First-principles data

amorphous SiO<sub>2</sub> film surface with an areal OH density of 4.1/nm², reaction O-H* + HfCl4 → O-HfCl3* + HCl at a full inhibitor layer of tris(dimethylamino)(methyl)silane (bound by SiMe(NMe2)3 + H* → SiC5H15N2* + C2H7N; 1.4 per nm²), 1.45 nm² cell, gas at 10 Pa | transition-state theory on r2SCAN+rVV10 (remark: not checked against measurements; one patch of a glass that a learned potential made; the slab has a lower form; with estimated vibrations) | lg(r<sub>net</sub> / s⁻¹) per site, competing pathways excluded, T = 150 °C: 0.3 | lg(r<sub>net</sub> / s⁻¹) per site, competing pathways excluded, T = 250 °C: 0.3 | lg(r<sub>net</sub> / s⁻¹) per site, competing pathways excluded, T = 350 °C: 0.3